Calculated properties

We ran r²SCAN+rVV10//rev-vdW-DF2 on the reaction Ir(CH₂CHCH₂)₃* + O* → Ir(CH₂CHCH₂)₂(CH₂CCH₂)* + OH* on Ir(211) precovered with 7.7 O per nm² (surface cell area 1.82 nm²) (remark: the same calculation in rev-vdW-DF2 missed its lab check on clean surfaces' barriers; the surface itself rearranges; the layer rearranges into a higher form than its reference, and a lower one may exist) and found that its ΔE‡ from the separately adsorbed reactants is 0.32 eV.
We ran rev-vdW-DF2 on C₂H₅* + O* -> C₂H₄* + OH* on Rh (100) (remark: this method missed its lab check; a lower path, on which other bonds change too, may exist) and found that its ΔE‡ from the separately adsorbed reactants is 0.70 eV.
When the reaction Ru(Me-amd)2(CO)2* + O* → Ru(Me-amd)2(CO)* + CO2* on Ru(10-15) precovered with 5.9 O per nm² (1.69 nm² cell, Me-amd: N,N'-dimethylacetamidinate) is calculated with RPBE//rev-vdW-DF2 (remark: the layer rearranges into a higher form than its reference, and a lower one may exist; the search may have missed a lower arrangement of the layer; the barrier may be too low, as DFT didn't follow the whole path; DFT didn't follow the whole path), the ΔE‡ from the separately adsorbed reactants is 1.68 eV.
When the reaction Mo((CH3)3CN)2(N(CH3)2)2* + O* → Mo(CH3C(CH2)(CH3)N)((CH3)3CN)(N(CH3)2)2* + OH* on Mo(321) precovered with 7.8 O per nm² (1.67 nm² cell) is calculated with RPBE//rev-vdW-DF2 (remark: the layer rearranges into a higher form than its reference, and a lower one may exist; it may split as it lands), the ΔE‡ from the separately adsorbed reactants is 1.64 eV.
When the reaction HfCpNCl* + H* → HfCpN* + HCl* on Hf/N-terminated HfN(100) is calculated with r²SCAN+rVV10//rev-vdW-DF2 (remark: the same calculation in rev-vdW-DF2 missed its lab check; only an estimate, as no saddle converged; a reactant or product has no intact minimum), the ΔE‡ from the separately adsorbed reactants is 4.04 eV.